First-principles data

| Compound | System | Functional | Remark | ¹⁷O quadrupole coupling constant (C_Q) [MHz] |
|---|---|---|---|---|
| underdense amorphous InGaZnO4 of density 5.53 g/cm³ | O atom (bonded to 1 In, 1 Ga and 1 Zn; 3.84 Å from the defect) at interstitial H (charge -1; as H on metal; nearest metals Zn at 1.7 Å, In at 1.9 Å, Zn at 3.0 Å, Ga at 3.3 Å and Ga at 3.5 Å) | LAK on r2SCAN geometries | such values missed their lab check; a learned potential made the glass; usually not the lowest form at this charge | 4.48 |